DFT results

crystal; case; theory; work function [eV]
B19 TiPt(100) slab; film thickness 13.7 Å; PBEsol; 4.16